Calculations on B1 LuTe with PBEsol yield a density of states within about 0.2 eV of the Fermi energy of 0.526 states/eV per atom and a mean Fermi velocity ⟨v$_F$⟩ of 8.519 10⁵ m/s.

With PBE, we obtain for Nb$_4$AsP$_3$ (C2) (+2% (010) biaxial strain) (remark: doubtful) a density of states within about 0.2 eV of the Fermi energy of 0.123 states/eV per atom.

Calculations on BaSrRu$_2$O$_6$ (Amm2) (+1% (010) biaxial strain, out-of-plane dimension fixed) with PBE yield a density of states within about 0.2 eV of the Fermi energy of 0.694 states/eV per atom, an elastic strain energy of 3.060 meV per atom and an avg. in-plane stress (+ = tension) of 3.525 GPa.

Calculations on LaZn$_3$B (Pm$\bar{3}$m) (at 4 GPa) with r²SCAN yield a density of states within about 0.2 eV of the Fermi energy of 0.722 states/eV per atom.

Calculations on Ga$_2$NP (P3m1) (-4.5% (0001) biaxial strain) with PBE yield a density of states within about 0.2 eV of the Fermi energy of 0.099 states/eV per atom, an elastic strain energy of 49.18 meV per atom and an avg. in-plane stress (+ = tension) of -11.27 GPa.

Calculations on Cu3Au-type MnPd$_3$ with r²SCAN yield a density of states within about 0.2 eV of the Fermi energy of 0.781 states/eV per atom, a mean Fermi velocity ⟨v$_F$⟩ of 4.160 10⁵ m/s, a spin polarization near the Fermi level of -33.93 % and a largest local magnetic moment (spin contribution) of 4.150 μ_B. Experiment gives MnPd3 (long-period Cu3Au-type superlattice, I4/mmm) an ordered moment of 4.1 μB (powder, for Mn, neutron diffraction).

With LDA, we obtain for TiPdGe (P$\bar{6}$2m) a density of states within about 0.2 eV of the Fermi energy of 0.481 states/eV per atom.

With PBEsol, we obtain for zirconium vanadium molybdenum silicide (ZrVMoSi6) (#3) (+0.8% biaxial strain parallel to (001)) a density of states within about 0.2 eV of the Fermi energy of 0.375 states/eV per atom, an elastic strain energy of 2.346 meV per atom and an avg. in-plane stress (+ = tension) of 3.284 GPa.

Calculations on AgInOS (P3m1) with PBE yield a density of states within about 0.2 eV of the Fermi energy of 0.419 states/eV per atom and a mean Fermi velocity ⟨v$_F$⟩ of 2.786 10⁵ m/s.

Calculations on HfTa$_2$N$_3$ (P$\bar{3}$m1) with PBEsol yield a density of states within about 0.2 eV of the Fermi energy of 0.360 states/eV per atom.

Calculations on SnGe (I$\bar{4}$m2) (at 6 GPa) with r²SCAN yield a density of states within about 0.2 eV of the Fermi energy of 0.371 states/eV per atom and a mean Fermi velocity ⟨v$_F$⟩ of 13.55 10⁵ m/s.

Calculations on Mo$_2$WN$_3$ (P$\bar{6}$m2) (fixed Mo$_2$CrN$_3$ cell) with PBE yield a density of states within about 0.2 eV of the Fermi energy of 0.482 states/eV per atom.

Calculations on Ti$_4$Ga$_3$Al (Pmmm) with rev-vdW-DF2 yield a density of states within about 0.2 eV of the Fermi energy of 0.760 states/eV per atom.

With r²SCAN, we obtain for B2 CoAl (Pm-3m) a density of states within about 0.2 eV of the Fermi energy of 0.357 states/eV per atom and a mean Fermi velocity ⟨v$_F$⟩ of 3.266 10⁵ m/s.

With r²SCAN, we obtain for CrMoN$_2$ (P$\bar{3}$m1) (under uniaxial strain of +0.75% in the [1$\bar{1}$00] direction) a density of states within about 0.2 eV of the Fermi energy of 0.631 states/eV per atom and a mean Fermi velocity ⟨v$_F$⟩ of 4.614 10⁵ m/s.

With PBE+D3(BJ), we obtain for GaAl$_2$ (P$\bar{3}$m1) a density of states within about 0.2 eV of the Fermi energy of 0.380 states/eV per atom and a mean Fermi velocity ⟨v$_F$⟩ of 14.37 10⁵ m/s.

With PBE, we obtain for CoPtPdNi (Pmmm) a density of states within about 0.2 eV of the Fermi energy of 1.349 states/eV per atom, a mean Fermi velocity ⟨v$_F$⟩ of 2.874 10⁵ m/s, a spin polarization near the Fermi level of -68.15 % and a largest local magnetic moment (spin contribution) of 1.917 μ_B.

With PW91, we obtain for RbCuAlN$_2$ (P$\bar{4}$m2) (+1% (001) biaxial strain) (remark: doubtful: the run may have ended in a false, metastable or unconverged electronic or spin state) a density of states within about 0.2 eV of the Fermi energy of 0.650 states/eV per atom and a largest local magnetic moment (spin contribution) of 0.000 μ_B.

With optB86b-vdW, we obtain for Ta$_3$As$_5$ (Pmmm) a density of states within about 0.2 eV of the Fermi energy of 0.543 states/eV per atom.

With rSCAN, we obtain for NbWCN (P3m1) a density of states within about 0.2 eV of the Fermi energy of 0.245 states/eV per atom and a mean Fermi velocity ⟨v$_F$⟩ of 3.904 10⁵ m/s.

Calculations on MgLa$_2$Ge$_2$ (P4/mbm) (under uniaxial strain of -1% in the [110] direction) with LDA yield a density of states within about 0.2 eV of the Fermi energy of 0.391 states/eV per atom.

With PBEsol, we obtain for Rh$_3$Co$_7$ (P3m1) (+2% (0001) biaxial strain) a density of states within about 0.2 eV of the Fermi energy of 1.136 states/eV per atom, a spin polarization near the Fermi level of -22.36 %, a largest local magnetic moment (spin contribution) of 1.772 μ_B and an avg. in-plane stress (+ = tension) of 9.395 GPa.

With PBE, we obtain for γ-TiAl (P4/mmm) a density of states within about 0.2 eV of the Fermi energy of 0.901 states/eV per atom, a mean Fermi velocity ⟨v$_F$⟩ of 3.725 10⁵ m/s, a ħω_p (directional average) of 4.790 eV, a ħω_p,ab of 4.958 eV, a Drude plasma energy ħω_p along the c axis of 4.437 eV and a direction-averaged ρλ of 8.973 10⁻¹⁶ Ω m².

With r²SCAN, we obtain for LiC (F$\bar{4}$3m) a density of states within about 0.2 eV of the Fermi energy of 1.095 states/eV per atom and a mean Fermi velocity ⟨v$_F$⟩ of 3.735 10⁵ m/s.

Calculations on CdTe (P63/mmc) with r²SCAN (remark: doubtful) yield a density of states within about 0.2 eV of the Fermi energy of 0.150 states/eV per atom.

Calculations on NiCoAl2 (P4/mmm) (on the lattice of RuCoAl2) with PBEsol yield a density of states within about 0.2 eV of the Fermi energy of 0.517 states/eV per atom, a mean Fermi velocity ⟨v$_F$⟩ of 4.488 10⁵ m/s, a spin polarization near the Fermi level of 13.85 % and a largest local magnetic moment (spin contribution) of 0.524 μ_B.

Calculations on SnPt$_2$Te$_6$ (P$\bar{3}$m1) (uniaxial strain ∥ [0001]: -2.4%, transverse dimensions constant) with PBE+D3(BJ) yield a density of states within about 0.2 eV of the Fermi energy of 0.434 states/eV per atom, an elastic strain energy of 3.726 meV per atom and a uniaxial tensile stress (negative in compression) of -2.114 GPa.

Calculations on TaMoC$_2$ (P4/mmm) (fixed TaNbC$_2$ cell) with PBEsol yield a density of states within about 0.2 eV of the Fermi energy of 0.471 states/eV per atom, a mean Fermi velocity ⟨v$_F$⟩ of 6.767 10⁵ m/s, a Hill-averaged shear modulus G$_H$ of 191.7 GPa, a Young's modulus E in the Hill approximation of 473.5 GPa, an elastic tensor component C$_{11}$ of 538.9 GPa and an elastic tensor component C$_{12}$ of 232.3 GPa.

Calculations on Mg2Co3Cu3C2 (P-4m2) with LDA yield a density of states within about 0.2 eV of the Fermi energy of 0.590 states/eV per atom.

Calculations on a two-dimensional crystal of NbSe$_2$ (uniaxial strain ε$_{yy}$ = +1.5%, y in-plane and ⊥ shortest lattice vector) with PBEsol yield a density of states within about 0.2 eV of the Fermi energy of 0.908 states/eV per atom.

Calculations on AlCu (R-3m) (on the lattice of NiCu) with PW91 yield a density of states within about 0.2 eV of the Fermi energy of 0.306 states/eV per atom and a mean Fermi velocity ⟨v$_F$⟩ of 7.245 10⁵ m/s.

With PBEsol, we obtain for Pd$_2$CoNiTi$_2$Si$_2$ (Pm) a density of states within about 0.2 eV of the Fermi energy of 0.671 states/eV per atom.